Simulation summary

With r2SCAN, we obtain for C at an interstitial site (Cᵢ) in monoclinic HfO₂ (charge-neutral) (remark: its structure depends on the supercell's size) a distance between C and its nearest O neighbour of 1.38 Å, a bond-stretching force constant k between C and its nearest O neighbor of 20.9 eV/Å², an interatomic distance r_C–O (2nd nearest O) of 2.14 Å, a radial C–O force constant kr (2nd closest neighbouring O atom) of -0.3 eV/Å², a 3rd shortest C–O interatomic distance of 2.16 Å and a C–O bond-stretching force constant k (3rd closest O atom) of -0.2 eV/Å².